Computed values

PBE run on cubic NaO3Br (001) surface (space group #198), 13.3 Å film finished: valence band maximum below the vacuum level = 6.52 eV
PET-MAD-S 1.6 (machine-learned potential) run on monoclinic Ag3O4 (space group #14), neutral O vacancy (site 1 of 2), 28-atom cell, Ag-rich finished: E_form = 0.76 eV
r2SCAN run on T′-phase La2CuO4 (100) surface, 4.0 Å film finished: E_vac − EF = 4.41 eV
LDA run on rhombohedral CoNiSi4 (space group #166), neutral Ni interstitial, 24-atom cell finished: D(E) averaged from about 0.4 eV below to about 0.4 eV above EF = 0.211 states/eV per atom
PBE run on tetragonal Ge (001) surface (space group #96), 5.3 Å film, hydrogen-capped finished: valence band maximum below the vacuum level = 5.22 eV
PBE+D3(BJ) run on ZrTiSn2S8 (space group P2), sheet, 1 layer finished: conduction band minimum below the vacuum level = 5.72 eV
PBEsol run on hexagonal HfCr2 (10-10) surface (space group #194), 8.6 Å film finished: calculated band gap = 0.00 eV
PBEsol run on orthorhombic Ti2CN (space group #38), neutral N vacancy (site 2 of 3), 24-atom cell finished: D(E) averaged from about 0.4 eV below to about 0.4 eV above EF = 0.299 states/eV per atom
PBEsol+D3(BJ) run on 2H-GaS, neutral Ga interstitial, 32-atom cell finished: calculated widest DOS gap near the Fermi level EF = 1.049 eV, calculated highest occupied to lowest unoccupied eigenvalue gap = 0.000 eV; vs experiment: undoped GaS (P63/mmc): band gap 2.4 eV (approximate)
LDA run on cubic TaW (space group #221) finished: D(E) averaged from about 0.4 eV below to about 0.4 eV above EF = 0.648 states/eV per atom, enthalpy of mixing ΔH_mix with respect to pure Im-3m tantalum and Im-3m tungsten = -109.0 meV per atom
rev-vdW-DF2 run on PbSe (space group Cmcm), sheet, 3 layers finished: cleavage energy Ecl = 0.44 J m-2
PBE run on CdI2-type PtSe2, nanosheet, 1 layer finished: valence band maximum below the vacuum level = 5.58 eV
PBE+U run on B4 ZnO, neutral Zn vacancy, 36-atom cell (remark: doubtful: the moment doesn't fit the electron count, so bands are partly filled on this k-mesh) finished: total spin moment ms of the cell = 1.839 μ_B, largest atomic spin magnetic moment = 0.254 μ_B
PBEsol run on trigonal Zn3SeTe2 (11-20) surface (space group #156), 8.4 Å film finished: calculated band gap = 1.73 eV
LDA run on trigonal In3NAs2 (11-20) surface (space group #156), 8.0 Å film finished: conduction band minimum below the vacuum level = 4.68 eV
PBE0@PBE run on monoclinic Ba4Zn2AsPBi2 (space group #8) finished: calculated band gap = 1.48 eV
PBE run on HfZrO4, (010)-oriented film, about 10 Å thick (on the ordered crystal's own axes) finished: valence band maximum below the vacuum level = 7.03 eV
HSEsol run on ScInN2 (space group P4/mmm), (110) surface, 9.1 Å film finished: calculated lowest direct band-gap energy E_dir = 1.552 eV
PET-OMat-S (machine-learned potential) run on trigonal Ti3Ir3GeSi2 (space group #143), neutral Ir-on-Si antisite defect (next to 6 Ir and 3 Ti), 27-atom cell, from the pure elements finished: E_form = 1.25 eV
HSE06 run on monoclinic Sc2In3AlN6 (space group #12) finished: calculated lowest direct band-gap energy E_dir = 3.191 eV
PBE run on tetragonal Pt2AgZn (space group #123) finished: lattice constant a = 2.862 Å, length of lattice vector c = 7.611 Å, calculated density = 15.01 g/cm3, average nearest-neighbor distance ⟨dNN⟩ = 2.711 Å, minimum atomic pair distance r_min = 2.661 Å
PBE+D3 run on wurtzite MgTe (10-10) surface, 7.9 Å film finished: conduction band minimum below the vacuum level = 3.33 eV
LDA run on trigonal Si2CGe (space group #156) finished: D(E) averaged from about 0.4 eV below to about 0.4 eV above EF = 0.221 states/eV per atom
WC run on monoclinic HfZrTi2O8 (space group #6) finished: excess enthalpy over a mechanical mixture of Pmc21 ZrTiO4 and Pmc21 HfTiO4 = 0.057 meV per atom